Na2AuAs (F-43m) by r2SCAN => E_f -0.4 eV/atom
U2NiP (Pnma) by r2SCAN => E_f -0.6 eV/atom